First-principles data

Compound & System & Functional & Remark & Result \\
\hline
CHCCCHCHC on the Al/Ir-terminated (110) surface of IrAl & - & r2SCAN+rVV10//rev-vdW-DF2 & the same calculation in rev-vdW-DF2 missed its lab check & reaction energy of formation from gaseous CH$_{4}$ and gaseous H$_{2}$ 8.69 eV \\
gaseous SiH(OEt) & name: ethoxohydridosilicon & B2GP-PLYP-D3(BJ)//ωB97X-D3(BJ) & not checked against measurements & IP_vert 8.76 eV; adiabatic ionisation energy 8.16 eV; vertical electron affinity (VEA) 0.12 eV; EA_adiab 0.30 eV; vertical detachment energy of the anion 0.42 eV \\